Calculated properties

Task: estimate the r2SCAN+U+rVV10 result for C8H16CoO12 in P-1.
Answer: largest spin magnetic moment in an atom-centered sphere 2.63 μ_B

Q: What does r2SCAN+rVV10 give for ZnLaSb in P3m1?
A: The imaginary part of the dielectric constant due to interband transitions at 0.5 eV is 14, the imaginary part of the dielectric constant due to interband transitions at 0.75 eV is 14, the imaginary part of the dielectric constant due to interband transitions at 1 eV is 18, the imaginary part of the dielectric constant due to interband transitions at 1.25 eV is 33, the imaginary part of the dielectric constant due to interband transitions at 1.5 eV is 25 and the imaginary part of the dielectric constant due to interband transitions at 2 eV is 17.

Q: What does r2SCAN give for wollastonite-type calcium metagermanate?
A: The elastic tensor component C$_{45}$ is 0.0 GPa, the elastic tensor component C$_{46}$ is 3.1 GPa and the elastic tensor component C$_{56}$ is 1.0 GPa.

Task: estimate the r2SCAN shifted to the HSE06 gap result for NpCuSe$_{2}$ in P2$_{1}$/c.
Answer: long-wavelength limit of the optical refractive index n$_{∞}$ 3.17, high-frequency relative permittivity 10.0, refractive index at 589 nm 3.71, long-wavelength refractive-index anisotropy 0.163, double refraction for 589 nm light 0.432 and E$_{onset}$ (direct absorption, α = 1/μm) 1.58 eV